First-principles data

We ran PBEsol on RP-phase Sr₅Ti₄O₁₃ with 4 Ca_Sr per 2 f.u. (lowest-energy configuration located, stress-free, space-group symmetry C2221, ideal Ruddlesden-Popper axes with a ≤ b, clamped single domain at 0 K) (remark: the same calculation in r2SCAN+rVV10 missed its lab check) and found that its relative permittivity εr in the b direction from the D–E chord between ±1 MV/cm is 170, its change in polarization along b on applying 1 MV/cm is 14.93 μC cm⁻² and its ESD at 1 MV/cm along b is 5.16 J/cm³.

When RP-phase Sr₄Ti₃O₁₀ with 2 Pb_Sr per 2 f.u. (most stable ordering found, relaxed to zero stress, space group P1̄, a ≤ b in the undistorted Ruddlesden-Popper cell, single domain at 0 K, clamped lattice) is calculated with LDA (remark: the same calculation in r2SCAN+rVV10 missed its lab check; functionals disagree on whether it's polar), the ΔD/(ε0 ΔE) along a between E = ±1 MV/cm is 139, the a-axis polarisation induced by a field of 1 MV/cm is 12.22 μC cm⁻² and the stored energy density at 1 MV/cm along a is 5.33 J/cm³.

We ran PBEsol on rock-salt MgO with 4 Cd for Mg in 16 formula units (one quasi-random cell, stress-free, space group P1, pseudocubic axes a ≤ b ≤ c, single domain at 0 K and fixed strain) (remark: not checked against measurements; r2SCAN+rVV10 misses the rise in permittivity seen in real (Be,Mg)O films) and found that its c-axis large-signal dielectric constant κ for a ±1 MV/cm field swing is 15.8, its induced dipole moment per unit volume along c in a 1 MV/cm field is 1.31 μC cm⁻² and its stored energy density ∫E dP from 0 to 1 MV/cm along c is 0.66 J/cm³.

When Nd-substituted BaTiO₃ perovskite (2 Nd replacing Ba, 1 Ba vacancy, 8-f.u. cell) (lowest-energy arrangement among those sampled, no residual stress, space group P4mm, pseudocubic axes a ≤ b ≤ c, single domain, 0 K, constant-strain conditions) is calculated with r²SCAN+rVV10 with PBEsol's Born charges and ε∞ (remark: this method missed its lab check; the cell is polar, so this may be a frozen ferroelectric's response), the relative permittivity εr in the b direction from the D–E chord between ±1 MV/cm is 206, the change in polarization along b on applying 1 MV/cm is 18.11 μC cm⁻² and the ESD at 1 MV/cm along b is 5.68 J/cm³.

We ran LDA on anatase TiO2 with 1 Y for Ti and 1 Sb for Ti in 16 formula units (lowest arrangement found, stress-free, space group C2, the ideal anatase cell's axes a ≤ b, single domain at 0 K and fixed strain) (remark: the same calculation in r2SCAN+rVV10 missed its lab check; the cell is polar, so this may be a frozen ferroelectric's response) and found that its relative permittivity εr in the b direction from the D–E chord between ±1 MV/cm is 69.4, its b-axis induced polarization at E = 1 MV/cm (stiffer bias polarity) is 4.76 μC cm⁻², its energy stored per unit volume in a 1 MV/cm field along the stiffer of the ±b directions is 2.25 J/cm³, its induced polarization ΔP at E = 1 MV/cm in the more polarizable sense of b is 7.36 μC cm⁻² and its volumetric capacitive energy density at 1 MV cm⁻¹ along b, for the field sign giving the larger induced polarization is 2.63 J/cm³.

We ran PBEsol on Gd-substituted SrHfO₃ perovskite (2 Gd replacing Sr, 1 Sr vacancy, 8-f.u. cell) (lowest-energy configuration found, zero stress, space group Pm, pseudocubic axes a ≤ b ≤ c, single-domain response at 0 K and constant strain) (remark: not checked against measurements) and found that its ΔD/(ε0 ΔE) along a between E = ±1 MV/cm is 27.5, its induced polarization along the a axis at 1 MV/cm for the stiffer field polarity is 2.34 μC cm⁻², its energy storage density (ESD) at 1 MV/cm in the stiffer of the ±a directions is 1.16 J/cm³, its electric-field-induced polarisation at 1 MV/cm along the softer of the ±a directions is 2.36 μC cm⁻² and its energy storage density (ESD) at 1 MV/cm in the softer of the ±a directions is 1.18 J/cm³.

We ran LDA on rock-salt MgO with 4 Ga for Mg and 2 Mg vacancies in 16 formula units (lowest arrangement found, stress-free, space group C2/m, pseudocubic axes a ≤ b ≤ c, single domain at 0 K and fixed strain) (remark: not checked against measurements; r2SCAN+rVV10 misses the rise in permittivity seen in real (Be,Mg)O films) and found that its c-axis large-signal dielectric constant κ for a ±1 MV/cm field swing is 20.5, its induced dipole moment per unit volume along c in a 1 MV/cm field is 1.73 μC cm⁻² and its stored energy density ∫E dP from 0 to 1 MV/cm along c is 0.87 J/cm³.

When the 8-formula-unit perovskite BaZrO₃ cell containing 1 Mg in place of Zr and 1 vacant O site (lowest-energy configuration found, relaxed at zero stress, space group Cm, pseudocubic axes a ≤ b ≤ c, single domain, clamped, 0 K) is calculated with PBEsol (remark: not checked against measurements; functionals disagree on whether it's polar; the cell is polar, so this may be a frozen ferroelectric's response), the c-axis large-signal dielectric constant κ for a ±1 MV/cm field swing is 51.3, the field-induced polarisation along c at 1 MV/cm, stiffer sense is 4.42 μC cm⁻², the stored energy per unit volume at 1 MV/cm applied along c in the stiffer sense is 2.20 J/cm³, the field-induced polarization at 1 MV/cm along c (softer field polarity) is 4.49 μC cm⁻² and the volumetric energy density stored on charging to 1 MV/cm along c with the softer bias polarity is 2.23 J/cm³.

When Mg/Sb co-substituted rutile TiO₂ (2 Mg and 4 Sb per 12 f.u., each replacing one Ti) (lowest arrangement found, stress-free, space group Pmmn, the ideal rutile cell's axes a ≤ b, single domain at 0 K and fixed strain) is calculated with PBEsol (remark: the same calculation in r2SCAN+rVV10 missed its lab check; undoped rutile TiO2 comes out much too soft), the relative permittivity εr in the b direction from the D–E chord between ±1 MV/cm is 41.6, the change in polarization along b on applying 1 MV/cm is 3.60 μC cm⁻² and the ESD at 1 MV/cm along b is 1.75 J/cm³.

We ran LDA on a (100)-oriented anatase TiO₂/SnO₂ superlattice (3 and 1 cation planes in turn, stress-free, space group Pmma, the ideal anatase cell's axes, single domain at 0 K and fixed strain) (remark: the same calculation in r2SCAN+rVV10 missed its lab check) and found that its k value normal to the layers between fields of ±1 MV/cm is 48.1, its out-of-plane polarisation induced by a field of 1 MV/cm is 4.17 μC cm⁻² and its dielectric energy density under a field of 1 MV/cm applied normal to the layers is 2.06 J/cm³.